[optB88-vdW//r²SCAN+rVV10] amorphous HfO2 with 6.7 OH per nm², reaction O-H* + HfCl4 → O-HfCl3* + HCl, 1.19 nm² cell (remark: r2SCAN+rVV10 missed its lab check on barriers; one patch of a glass that a learned potential made): ETS − EIS, with the adsorbed state as initial state (IS) = 1.10 eV, apparent barrier (transition state vs. separated reactants) = -1.49 eV
[r2SCAN] amorphous In-Ga-Zn-O (In:Ga:Zn = 2:1:1), H atom (neighbours Zn at 1.73 Å (which has 4 O); nearest O at 2.36 and 2.38 Å) with the most spin in its sphere at interstitial H (charge 0; as H on metal; nearest metals Zn at 1.7 Å, In at 2.5 Å, Ga at 2.6 Å, In at 2.7 Å and In at 2.7 Å) (remark: a learned potential made the glass; this form is never the stable one in HSE06): integrated s spin density within the atom's PAW sphere = 0.216 electrons
[r²SCAN+rVV10] clean (111) facet of Cu, tetrakis(dimethylamido)hafnium adsorbed on a full inhibitor layer of methanesulfonic acid (bound by MeSO3H → CH3SO3* + ½ H2; 5.4 per nm²), 1.48 nm² supercell (remark: the reference layer relaxed to a lower form): smallest adsorbate–inhibitor H–H separation = 2.16 Å, Δz of the precursor's Hf from the undisturbed layer's top heavy atom, positive above it = 3.9 Å, net QTAIM (Bader) charge of the adsorbed species = 0.02 e
[r²SCAN-D4//ωB97X-D3(BJ)] Pd⁺ + Br⁻ ion-pair channel in gas-phase electron–PdBr collisions (remark: not checked against measurements; includes a large, rough spin-orbit shift): thermochemical onset at 0 K = 7.80 eV
[B3LYP-D4/C-PCM] second transition state in the aqueous cleavage of the Si-Si bond of Si(OH)3-SiH3 (a cluster model of silicon) by HF with H3O⁺, 3 further explicit waters, etchant at 1 mol/L, its parts already together, associative path; at this point: Si-Si breaks and 2 H transfers: Si-Si bond distance (bond to the leaving group) = 3.339 Å, unsigned wavenumber of the imaginary mode = 98 cm^-1
[B2GP-PLYP-D3(BJ)//ωB97X-D3(BJ)] gas-phase dissociative ionization e⁻ + InMe2(AsH3) → InMe(AsH3) + CH3⁺ + 2 e⁻ (remark: not checked against measurements): thermochemical onset at 0 K = 10.82 eV
[rev-vdW-DF2//r²SCAN+rVV10] clean (0001) facet of Ru, reaction [C2H3O2]* + Hf(NMe2)4 → NMe2* + [C2H3O2]Hf(NMe2)3* (Hf(NMe2)4 = tetrakis(dimethylamido)hafnium) at a full inhibitor layer of acetic acid (bound by AcOH → C2H3O2* + ½ H2; 7.6 per nm²), less one molecule per cell,, 1.57 nm² supercell (remark: not checked against measurements; a product has no bond to the surface, and might desorb): reaction energy before product desorption, relative to the separated reactants = -0.52 eV
[optB88-vdW//rev-vdW-DF2] the reaction 4 MoOCl3(g) → Mo(s) + 3 MoCl4(g) + 2 O2(g) (remark: this method missed its lab check, putting depositions too far uphill): E_elec(products) − E_elec(reactants) = 10.16 eV, reaction free energy ΔG(T = 200 °C, pi = 1 bar for each gas) = 9.85 eV, reaction free energy ΔG(T = 300 °C, pi = 1 bar for each gas) = 9.79 eV, reaction free energy ΔG(T = 400 °C, pi = 1 bar for each gas) = 9.74 eV
[RPBE//rev-vdW-DF2] TaH2Cp2 adsorbed on Si-terminated TaSi2(10-12) (remark: the same calculation in rev-vdW-DF2 missed its lab check): formation energy E_f with respect to solid tantalum and gaseous CH4 and H2 = 11.72 eV
[r²SCAN+rVV10] pristine β-Si3N4(0001), etch step COF2(g) → COF (on 1 N and 1 Si) + F (on 1 Si) (COF2 breaking its C-F bond), 1.50 nm² surface cell (remark: the surface is metastable, as it has a lower form): E_HOMO − E_vac of the slab before reaction = -6.21 eV, vacuum-aligned LUMO level of the starting slab = -3.33 eV, μ⊥(products adsorbed) − μ⊥(initial surface) per cell, positive toward the vacuum = 0.01 e Å
[r2SCAN] F occupying the oxygen site in amorphous 1:4:1 In-Ga-Zn oxide, in place of an O atom that had two Ga neighbors at 1.83 and 1.87 Å and one In neighbor at 2.25 Å (remark: a learned potential made the glass; not checked against measurements; one site in one model): transition level (-/+) below Ec = -0.82 eV
[r²SCAN-D4//ωB97X-D3(BJ)] the gas-phase dissociative ionization e⁻ + TaO(OMe)3 → Ta(OMe)3⁺ + O + 2 e⁻ (remark: not checked against measurements): thermochemical onset at 0 K = 13.67 eV